Computed values

According to r2SCAN+D3(BJ)-ATM, a (110) slab of Zr4Ta2C5 (space group C2/m, #12) (9.3 Å film) has a specific surface energy of 3.01 J/m². According to TPSS, AgInPtO4 (space group Imma) has a theoretical maximum gap around the Fermi energy of 0.619 eV and a theoretical HOMO-LUMO energy gap ΔE_HL of 0.619 eV. According to optB88-vdW, a (010) film of ScTiGe4 (about 9 Å thick (on the ordered crystal's own axes), with Lu for the outermost Sc) has a density of states within about 0.2 eV of the Fermi energy of 0.622 states/eV per atom. At the BEEF-vdW level, a neutral zirconium-on-titanium antisite (Zr_Ti) in ordered Zr0.75Ti0.25N (space group P-1, #2) (32-atom cell) shows a density of states within about 0.4 eV of the Fermi energy of 0.378 states/eV per atom. According to GW (G0W0@r2SCAN), SrAl2Ge2O8 (space group P-3, #147) has a theoretical maximum gap around the Fermi energy of 6.717 eV and a theoretical HOMO-LUMO energy gap ΔE_HL of 6.717 eV. At the r²SCAN level, the (010) surface of Cu5Zn6 (space group Immm) (9.4 Å film) shows a specific surface energy of 1.46 J/m². In experiments on BaGa2Se4 (Cccm), the density is 4.78 g/cm³ (SrAl2Se4 type, directly measured density). According to r²SCAN, BaGa2Se4 (space group Cccm, #66) has a unit-cell parameter a of 6.301 Å, a b-axis length of 11.40 Å, a lattice constant c of 11.46 Å, a ρ_calc of 4.780 g/cc, a nearest-neighbor distance averaged over all atoms of 2.553 Å and an average nearest-neighbor distance around Ga (CN = 4) of 2.426 Å. According to r²SCAN, Ti11PbAu4 (space group I4_1/amd, #141) (far pair) (remark: doubtful) has an E(pair) − E(isolated defects) of -0.245 eV. According to r2SCAN+SOC, Cd5SSe3Te (space group R3m, #160) (remark: doubtful: the gap is so narrow that the bands may be crossed or inverted) has a theoretical electronic band gap of 0.14 eV. According to N12, a (100) slab of Ag2GeS2Se (space group Cmc2_1, #36) (17.7 Å film) has a conduction band minimum below the vacuum level of 4.40 eV. At the HSE level, a neutral missing gallium atom (Va_Ga) in MgV2Ga4 (space group I4/mmm, #139) (28-atom cell) shows a density of states within about 0.4 eV of the Fermi energy of 0.345 states/eV per atom. At the GGA-PBEsol level, ordered RbCl0.8I0.2 (space group C2/m, #12) shows a mean atomic volume of 37.3 Å3/atom. At the HSE level, the (001) surface of Fe2P (space group Pnma) (12.9 Å film) (remark: doubtful: it includes the strain energy of another functional's geometry) shows a specific surface energy of 1.13 J/m². At the GGA-PBEsol level, a (001) slab of NiTa2O6 (space group P4_2/mnm, #136) (4.5 Å film) shows a magnetic moment of 0.22 Bohr magnetons per atom. At the GGA-PBEsol level, a (100) slab of BaCuAlSi2 (space group I-4m2, #119) (4.3 Å film) shows a work function φ of 3.18 eV. At the HSE level, a (100) slab of ScRu4Sn3 (space group I4/mmm, #139) (11.2 Å film) shows a work function φ of 4.47 eV. According to rVV10, an antimony-on-tantalum substitution (Sb_Ta) in 2H-TaSe2 (space group P6_3/mmc, #194) (1 in 8) has a substitution energy of 3.07 eV. At the r²SCAN level, Pd4Pt2CoAl2 (space group Cm) (remark: doubtful: the run may have ended in a false, metastable or unconverged electronic or spin state) shows a density of states within about 0.4 eV of the Fermi energy of 0.614 states/eV per atom and a spin polarisation of the electronic states near the Fermi level of -49.93 %. At the TASK level, a (100) slab of YPd2Zn4 (space group P4_2/mnm, #136) (3.7 Å film) (remark: doubtful) shows a density of states within about 0.2 eV of the Fermi energy of 0.488 states/eV per atom. According to BEEF-vdW, Ta4MoC4 (space group I4/m, #87) has a theoretical electronic band gap of 0.00 eV. According to vdW-DF2, a (110) film of FeCo5Al4 (about 8 Å thick, with Zn for the outermost Al) has a work function φ of 5.02 eV. According to r²SCAN, a (100) slab of TiCo5 (space group Cmmm, #65) (7.0 Å film) (remark: doubtful) has a magnetic moment of 1.20 Bohr magnetons per atom. According to r²SCAN, P substituting for Si (site 1 of 3) in GeSi5C5Sn (space group P3) (1 in 15) has a unit-cell parameter a of 5.686 Å, a lattice constant c of 5.404 Å, an average of the 3 shortest interatomic distances from the doping site of 1.847 Å and a per-atom volume change ΔV/V_0 of -0.203 %. At the GGA-PBEsol level, the (100) surface of GdCoSi3 (space group I4mm) (8.1 Å film) shows a theoretical electronic band gap of 0.00 eV.